r2SCAN+rVV10 run on wurtzite Al₀.₆₇Sc₀.₃₃N(0001) film sandwiched between two Pt(111) electrodes under short-circuit boundary conditions, 8 cation planes thick, ordered alloy with zigzag chains of the rarer cation, fcc Pt strained to fit the film, abrupt single-domain model, with W in place of the metal of the electrode's first plane at its top interface (remark: not checked against measurements; an electrode reconstructed) finished: Δ[(φ_n,top + φ_n,bottom)/2] between polarization states (up − down) = 0.20 eV, E_up − E_down per unit area = 2.11 J m-2, top-electrode bias that makes the up and down polarization states degenerate, to first order = -0.95 V
r2SCAN+rVV10 run on InAs(110), clean surface, band of the C-H stretch of CH3 bonded to N (the lower in wavenumber of 2 such; one mode per cell) at the reacting site after the step SiMe3(NMe2) → SiMe3* + NMe2*, cell covering 1.6 square nanometres (remark: not checked against measurements; the product may have lower forms) finished: IR band intensity per simulation cell (electric field along the surface normal) = 13 km/mol
HSE06 on r2SCAN geometries run on amorphous In-Ga-Zn oxide (In:Ga:Zn = 2:1:2), In atom (bonded to 6 O at 2.06 to 2.41 Å), defect-free, quenched sample 5 (remark: such values missed their lab check, which had only other elements; a learned potential made the glass) finished: indium-115 quadrupolar coupling C_Q = 240 MHz
HSE06 ΔSCF run on Si₃N₄/GaN (polar faces), N atom (bonded to 3 Si at 1.71 to 1.80 Å; 0.0 Å from the defect's centre; 3.2 Å into the amorphous Si3N4 from the interface at the Ga face (0001) of GaN) at an N dangling bond (backed by two Si) (charge -1; 3.2 Å into the amorphous Si3N4 from the interface at the Ga face (0001) of GaN) in a stack (remark: atoms' shifts narrowly missed their lab check; one small model of the interface; the defect has rebonded away from its first site) finished: N 1s core-level shift relative to the same atom in the defect-free structure = -0.97 eV
ωB97X-D3(BJ) run on transition state of the gas-phase ligand exchange MoO2(acac)2 + SiH2Cl2 → MoO2(acac)Cl + SiH2ClOC(CH3)(CHC(CH3)(O)), singlet path; acac: acetylacetonate finished: Si···O separation in the nascent bond = 1.86 Å, Mayer bond order of the incipient Si···O bond = 0.63
r²SCAN run on HfZrO4 in Pc, vacancy of O next to a vacancy of O, on the O site with 2 Hf + 2 Zr neighbours at a mean 2.19 Å and the O site with 2 Hf + 2 Zr neighbours at a mean 2.19 Å, net spin 0 μB at charge 0 and 1 μB at charge -1, in a metastable form at charge 0 (remark: one charge is never the lowest (negative U)) finished: configuration coordinate displacement ΔQ for the 0/-1 transition = 1.89 amu^½ Å, maximum atomic displacement between charge states 0 and -1 = 0.10 Å
r²SCAN run on HfSiO4 in I41/amd, B on Si's site, net spin 1 μB at charge 0 and 0 μB at charge -1 (remark: from an extrapolated curve; such barriers missed their lab check, and real ones can be far lower) finished: E_b,p (classical, CC diagram, q = -1 before capture) = 0.00 eV, Marcus barrier for hole capture in charge state -1 = 0.01 eV
r2SCAN ΔSCF on HSE06 geometries run on pseudomorphic Si0.5Ge0.5 on Si(001), Si atom (bonded to 2 Ge at 2.39 Å and 1 Si at 2.48 Å; 2.0 Å from the defect's centre; 4.9 Å into the Si0.5Ge0.5 from the interface) at a Si vacancy (charge 0; 3.5 Å into the Si0.5Ge0.5 from the interface) in a stack (remark: atoms' shifts narrowly missed their lab check; one small model of the interface; the frozen core made Si's shifts 12% too large in test molecules) finished: Si 2p core-level shift relative to the same atom in the defect-free structure = 0.01 eV